Calculated properties

With r2SCAN meta-GGA, we obtain for a (11-20)-oriented surface of In₅P₃As₂ (R-3m, No. 166) (5.8 Å film) a mean distance to the nearest neighbour of 2.596 Å, a distance between the film's outermost nuclei of 4.965 Å and a shortest distance between two atoms of 2.174 Å.

Calculations on a (110)-oriented surface of Ta₅VMo₄ (P4/mmm, No. 123) (6.8 Å film) with r2SCAN meta-GGA yield a mean distance to the nearest neighbour of 2.724 Å, a distance between the film's outermost nuclei of 4.526 Å and a shortest distance between two atoms of 2.653 Å.

Calculations on a (0001)-oriented surface of Ti₃In₂ (R-3m, No. 166) (14.6 Å film) with DFT (PBEsol) yield a mean distance to the nearest neighbour of 2.793 Å, a distance between the film's outermost nuclei of 13.07 Å and a shortest distance between two atoms of 2.713 Å.

With DFT (PBEsol), we obtain for a film with its surfaces parallel to the (110) planes of Fr₂Se (about 15 Å thick, with K for the outermost Fr) a mean distance to the nearest neighbour of 3.463 Å, a height between the outermost atoms of 11.20 Å and a distance from a replaced site to the nearest atom of the rest of the film of 3.359 Å.

With r2SCAN meta-GGA, we obtain for the (100) surface of Mo3IrPt2 (P2/m) (9.7 Å film) a mean distance to the nearest neighbour of 2.690 Å, a distance between the film's outermost nuclei of 7.957 Å and a shortest distance between two atoms of 2.648 Å.

With DFT (PBEsol), we obtain for a film with its surfaces parallel to the (010) planes of Co₂Pt₂NiAl (about 7 Å thick (on the ordered crystal's own axes), with Fe for the outermost Al) a mean distance to the nearest neighbour of 2.464 Å, a height between the outermost atoms of 5.492 Å and a distance from a replaced site to the nearest atom of the rest of the film of 2.513 Å.

Calculations on the (11-20) surface of Y4PdCu2Zn (R-3m) (9.8 Å film) with r2SCAN meta-GGA yield a mean distance to the nearest neighbour of 2.841 Å, a distance between the film's outermost nuclei of 7.563 Å and a shortest distance between two atoms of 2.782 Å.

With HSE06 hybrid DFT, we obtain for a (100)-oriented surface of RbIn₄I₅ (I4/m, No. 87) (10.9 Å film) a mean distance to the nearest neighbour of 3.321 Å, a distance between the film's outermost nuclei of 9.872 Å and a shortest distance between two atoms of 3.203 Å.

Calculations on a (010)-oriented surface of Sr₂Ni₂As₂N (C2/m, No. 12) (4.0 Å film) with r2SCAN meta-GGA yield a mean distance to the nearest neighbour of 2.086 Å, a distance between the film's outermost nuclei of 2.245 Å and a shortest distance between two atoms of 1.734 Å.

With HSE06 hybrid DFT, we obtain for a (11-20)-oriented surface of ScInS₂ (P6₃/mmc, No. 194) (9.2 Å film) a mean distance to the nearest neighbour of 2.609 Å, a distance between the film's outermost nuclei of 8.863 Å and a shortest distance between two atoms of 2.426 Å.

Calculations on an isolated sheet of Ga₂SeS (Pm, No. 6) (1 layer) with r2SCAN+D3(BJ) yield a mean distance to the nearest neighbour of 2.362 Å, a height between the outermost atoms of 4.825 Å, a lattice constant a of 3.668 Å and a lattice constant b of 6.343 Å.

Calculations on a (11-20)-oriented surface of Hf₂S (P6₃/mmc, No. 194) (10.0 Å film) with r2SCAN meta-GGA yield a mean distance to the nearest neighbour of 2.590 Å, a distance between the film's outermost nuclei of 8.790 Å and a shortest distance between two atoms of 2.555 Å.

Calculations on a (11-20)-oriented surface of SrCu (R-3m, No. 166) (8.5 Å film) with r2SCAN meta-GGA yield a mean distance to the nearest neighbour of 2.745 Å, a distance between the film's outermost nuclei of 6.382 Å and a shortest distance between two atoms of 2.389 Å.

With r2SCAN meta-GGA, we obtain for a (100)-oriented surface of Sc₂SbSe (Pnma, No. 62) (13.5 Å film) a mean distance to the nearest neighbour of 2.690 Å, a distance between the film's outermost nuclei of 12.67 Å and a shortest distance between two atoms of 2.518 Å.

Calculations on the (0001) surface of Ba2NiF6 (P-3m1) (9.0 Å film) with HSE06 hybrid DFT yield a mean distance to the nearest neighbour of 2.155 Å, a distance between the film's outermost nuclei of 6.647 Å and a shortest distance between two atoms of 1.975 Å.

Calculations on a (100)-oriented surface of Ta₄Ru (I4/m, No. 87) (7.2 Å film) with r2SCAN meta-GGA yield a mean distance to the nearest neighbour of 2.668 Å, a distance between the film's outermost nuclei of 6.298 Å and a shortest distance between two atoms of 2.625 Å.

Calculations on a film with its surfaces parallel to the (010) planes of FeCo₂B (about 10 Å thick, with Pd for the outermost Co) with DFT (PBEsol) yield a mean distance to the nearest neighbour of 2.037 Å, a height between the outermost atoms of 9.298 Å and a distance from a replaced site to the nearest atom of the rest of the film of 2.094 Å.

With r2SCAN meta-GGA, we obtain for the (001) surface of Ag2In (Pnma) (13.2 Å film) a mean distance to the nearest neighbour of 2.899 Å, a distance between the film's outermost nuclei of 11.88 Å and a shortest distance between two atoms of 2.801 Å.

Calculations on the (110) surface of V2RhPd2 (I4/mmm) (7.6 Å film) with r2SCAN meta-GGA yield a mean distance to the nearest neighbour of 2.529 Å, a distance between the film's outermost nuclei of 5.965 Å and a shortest distance between two atoms of 2.418 Å.

With DFT (PBEsol), we obtain for a (110)-oriented surface of Co₂Ni₂GeSi₃ (Fmm2, No. 42) (8.8 Å film) a mean distance to the nearest neighbour of 2.301 Å, a distance between the film's outermost nuclei of 7.061 Å and a shortest distance between two atoms of 2.232 Å.

With r2SCAN meta-GGA, we obtain for the (311) surface of Cr (Im-3m) (6.4 Å film) a mean distance to the nearest neighbour of 2.244 Å, a distance between the film's outermost nuclei of 5.496 Å and a shortest distance between two atoms of 2.133 Å.

Calculations on a (11-20)-oriented surface of MgSc₂Pd₄Sn (R-3m, No. 166) (9.1 Å film) with r2SCAN meta-GGA yield a mean distance to the nearest neighbour of 2.708 Å, a distance between the film's outermost nuclei of 7.098 Å and a shortest distance between two atoms of 2.651 Å.

Calculations on a (100)-oriented surface of RbK₂OsO₄ (I-4m2, No. 119) (15.8 Å film) with r2SCAN meta-GGA yield a mean distance to the nearest neighbour of 2.174 Å, a distance between the film's outermost nuclei of 14.84 Å and a shortest distance between two atoms of 1.787 Å.

Calculations on a (100)-oriented surface of BaGaAlTe₄ (P4/nbm, No. 125) (4.2 Å film) with HSE06 hybrid DFT yield a mean distance to the nearest neighbour of 2.771 Å, a distance between the film's outermost nuclei of 2.768 Å and a shortest distance between two atoms of 2.641 Å.